Q: What does r²SCAN on HSE06 geometries give for the H_i-H_i complex in monoclinic hafnium oxide (charge -1, spin 1/2, about Ci symmetry, nucleus: Hf with 2 H at 2.05 to 2.49 Å and 7 O at 2.07 to 2.28 Å, 2.05 Å from the atom with the most spin, mean of 2 alike) (remark: hardly checked against measurements for such a metal; this charge is never the stable one; the orbital term is left out, and may be large; the isotropic part lacks core polarization)?
A: The isotropic component of the ¹⁷⁷Hf hyperfine tensor is 59.9 MHz and the axial part (A∥ − A_iso)/2 of the ¹⁷⁷Hf hyperfine tensor is 7.87 MHz.